Simulation summary

Cu6NZn2 (space group P4/mmm); PBEsol; volume per atom 11.7 Å³ per atom
MoNb3S8 (space group R3m), +3% isotropic strain within the (0001) plane; rVV10; strain perpendicular to the (0001) plane -1.621 %